According to r2SCAN+rVV10, orthorhombic V2MoO8 (No. 35) has an average Bader charge of V of 2.32 e, an average Bader charge of Mo of 2.92 e and an average Bader charge of O of -0.95 e.

At the DFT-r2SCAN level, tetragonal MgHfIr2 (No. 123) shows an average Bader charge of Mg of 1.63 e, an average Bader charge of Hf of 1.79 e and an average Bader charge of Ir of -1.71 e.

At the DFT-r2SCAN level, rhombohedral AgCrSe2 (No. 166) shows an average Bader charge of Ag of 0.27 e, an average Bader charge of Cr of 1.28 e and an average Bader charge of Se of -0.78 e.

At the DFT-r2SCAN level, monoclinic Na3Mn2InSe6 (No. 12) shows an average Bader charge of Na of 0.85 e, an average Bader charge of Mn of 1.23 e, an average Bader charge of In of 1.28 e and an average Bader charge of Se of -1.05 e.

According to DFT-r2SCAN, rhombohedral TiZn6 (No. 166) has an average Bader charge of Ti of 1.27 e and an average Bader charge of Zn of -0.21 e.

At the r2SCAN+U level, Sr4Ti3VO12 (I4/mmm) shows an average Bader charge of Sr of 1.63 e, an average Bader charge of Ti of 2.37 e, an average Bader charge of V of 2.23 e and an average Bader charge of O of -1.32 e.

According to DFT-r2SCAN, cubic K3ReH6 (No. 225) has an average Bader charge of K of 0.80 e, an average Bader charge of Re of 0.89 e and an average Bader charge of H of -0.55 e.

At the r2SCAN+rVV10 level, tetragonal Ba2NpS6 (No. 137) shows an average Bader charge of Ba of 1.50 e, an average Bader charge of Np of 2.01 e and an average Bader charge of S of -0.84 e.

According to r2SCAN+rVV10, C22H26Cd2N8O18 (P-1) has an average Bader charge of Cd of 1.39 e, an average Bader charge of C of 0.57 e, an average Bader charge of O of -1.09 e, an average Bader charge of N of -0.65 e and an average Bader charge of H of 0.37 e.

According to r2SCAN+rVV10, CdP15 (P-1) has an average Bader charge of Cd of 0.70 e and an average Bader charge of P of -0.05 e.

According to r2SCAN+U, orthorhombic Cd(VO)2(PO4)2 (No. 43) has an average Bader charge of Cd of 1.48 e, an average Bader charge of V of 2.23 e, an average Bader charge of P of 3.88 e and an average Bader charge of O of -1.37 e.

At the r2SCAN+rVV10 level, tetragonal Cs3TiBr7 (No. 127) shows an average Bader charge of Cs of 0.86 e, an average Bader charge of Ti of 1.95 e and an average Bader charge of Br of -0.65 e.

At the DFT-r2SCAN level, tetragonal ScMg4Pt15 (No. 123) shows an average Bader charge of Sc of 1.71 e, an average Bader charge of Mg of 1.66 e and an average Bader charge of Pt of -0.56 e.

According to r2SCAN+rVV10, rhombohedral Na4Bi3MnSe8 (No. 166) has an average Bader charge of Na of 0.85 e, an average Bader charge of Bi of 1.18 e, an average Bader charge of Mn of 1.23 e and an average Bader charge of Se of -1.02 e.

According to r2SCAN+rVV10, monoclinic Y3SiTe2 (No. 15) has an average Bader charge of Y of 1.70 e, an average Bader charge of Si of -2.18 e and an average Bader charge of Te of -1.46 e.

According to r2SCAN+rVV10, monoclinic PdSeO3 (No. 11) has an average Bader charge of Pd of 0.96 e, an average Bader charge of Se of 2.07 e and an average Bader charge of O of -1.01 e.

At the r2SCAN+U level, triclinic Li3Fe2HP4O14 (No. 2) shows an average Bader charge of Li of 0.91 e, an average Bader charge of Fe of 1.53 e, an average Bader charge of H of 0.67 e, an average Bader charge of P of 3.86 e and an average Bader charge of O of -1.57 e.

At the r2SCAN+rVV10 level, vacancy-ordered double perovskite K2TiCl6 shows an average Bader charge of K of 0.89 e, an average Bader charge of Ti of 2.11 e and an average Bader charge of Cl of -0.65 e.

At the r2SCAN+U level, monoclinic BiCrBO5 (No. 15) shows an average Bader charge of Bi of 2.10 e, an average Bader charge of Cr of 2.05 e, an average Bader charge of B of 2.41 e and an average Bader charge of O of -1.31 e.

According to DFT-r2SCAN, monoclinic TiAu3Zn (No. 12) has an average Bader charge of Ti of 1.35 e, an average Bader charge of Au of -0.65 e and an average Bader charge of Zn of 0.59 e.

At the r2SCAN+rVV10 level, tetragonal Cs3Sn2I2Br5 (No. 139) shows an average Bader charge of Cs of 0.86 e, an average Bader charge of Sn of 1.14 e, an average Bader charge of I of -0.70 e and an average Bader charge of Br of -0.69 e.

According to DFT-r2SCAN, trigonal Zr2Rh3In (No. 164) has an average Bader charge of Zr of 1.69 e, an average Bader charge of Rh of -1.24 e and an average Bader charge of In of 0.34 e.

At the DFT-r2SCAN level, orthorhombic TiVCr (No. 38) shows an average Bader charge of Ti of 1.16 e, an average Bader charge of V of -0.28 e and an average Bader charge of Cr of -0.88 e.

At the r2SCAN+rVV10 level, rhombohedral Ag4Sb3Se8 (No. 166) shows an average Bader charge of Ag of 0.38 e, an average Bader charge of Sb of 1.09 e and an average Bader charge of Se of -0.60 e.